Computed values

formula & symmetry & system & method & DOS within ~0.4 eV of E$_F$ [states/eV per atom] & strain energy per atom [meV per atom] & half-trace of the in-plane stress tensor (compression negative) [GPa] \\
\hline
Ti4TaW3C4 & Cm & +3% biaxial strain in the (001) plane, other dimensions held & GGA-PBEsol & 0.707 & 33.21 & 13.17 \\